DFT results

Formula	Symmetry	Case	Method	Remark	Result
La$_{2}$Ir$_{3}$CoSi$_{4}$	P$\bar{4}$m2	point defect Zr$_{La}$, substituted fraction x = 1/6	r2SCAN	-	density of states within about 0.4 eV of the Fermi energy 0.433 states/eV per atom
(110)-oriented Mn$_{2}$GaGe surface	I4mm	film thickness 5.7 Å	PBEsol	doubtful	work function φ 4.71 eV